formula  system  functional  remark  formation energy with the Fermi level at midgap [eV]  most stable charge state with the Fermi level at midgap [e]
magnesium aluminium oxide spinel  vanadium on the Al site, using elemental reference phases for the atomic chemical potentials  r²SCAN with HSE06 band edges  not checked against measurements  1.96  0.00